Computed values

V_O–N complex near the a-SiO₂/a-InGaZnO₄ interface, within non-crystalline InGaZnO₄, 3.3 Å from interface no. 1 | HSE06 hybrid DFT (remark: one site in one model; shallow levels aren't counted; the passivant doesn't stay bonded at the defect; includes a wider rearrangement of the stack; a more oxidized form may be more stable) | most stable defect charge state with the Fermi energy at the amorphous InGaZnO₄ valence-band edge 5 e